At the r²SCAN level, Mg₄TiN₄ [P1̄] (at 300 K) shows a lattice thermal conductivity of 13 W m⁻¹ K⁻¹, a lattice thermal conductivity without isotope scattering of 13 W m⁻¹ K⁻¹, a lattice thermal conductivity κ_L for 100 nm grains of 8.2 W m⁻¹ K⁻¹, a phonon thermal diffusivity of 5.1 mm²/s, an isochoric heat capacity Cv of 2.56 MJ/(m³ K) and a specific-heat-weighted anharmonic phonon linewidth in percent of frequency of 1.1.
At the r²SCAN level, SrTi(BO₃)₂ [R3̄] (at 300 K) shows a κ_L along a of 6.5 W m⁻¹ K⁻¹, a κ_ph ∥ b of 6.5 W m⁻¹ K⁻¹ and a c-axis lattice thermal conductivity of 3.4 W m⁻¹ K⁻¹.